{"formula": "cubic diamond (C)", "case": "aluminum substitutional adjacent to a magnesium substitutional (Al_C–Mg_C), charge +1, spin 1, about C3v symmetry, nucleus: C with 3 C at 1.49 to 1.51 Å and 1 Mg at 1.99 Å, with the most spin, mean of 3 alike", "xc": "r²SCAN on HSE06 geometries", "net spin on the atom (in its Voronoi cell) [electrons]": 0.414}
{"formula": "HfC", "sg": "#225", "case": "(111)[11-2] shear loading, all other σij = 0", "xc": "PBEsol", "remark": "not checked against measurements; in r2SCAN an instability sets in before the peak", "engineering shear strain at the peak stress [%]": 42}
{"formula": "AlN", "case": "hafnium incorporated on the aluminum sublattice adjacent to a nitrogen vacancy (Hf_Al–V_N), lowest-energy structure taken separately for each charge", "xc": "HSE06", "remark": "not checked against measurements", "relaxation volume (charge -1, Fermi level at the valence band top) [Å³]": 7.1, "relaxation volume (charge -1, Fermi level at the conduction band bottom) [Å³]": 0.1, "slope of the formation energy with tensile biaxial strain in the (001) plane (charge -1, Fermi level at the valence band top) [meV/%]": -229, "slope of the formation energy with tensile strain under uniaxial stress along [100] (charge -1, Fermi level at the valence band top, minimum over orientations) [meV/%]": -116, "slope of the formation energy with tensile strain under uniaxial stress along [100] (charge -1, Fermi level at the valence band top, maximum over orientations) [meV/%]": -64}
{"formula": "glassy Ga2O3", "case": "O vacancy (charge +1; the missing O was bonded to 3 Ga; nearest metals Ga at 1.8 Å, Ga at 2.1 Å, Ga at 3.0 Å, Ga at 3.2 Å and Ga at 3.3 Å)", "xc": "HSE06", "remark": "not checked against measurements; a learned potential made the glass", "energy relative to the mean of the two neighbouring charge states (positive if this form is never stable) [eV]": 1.40}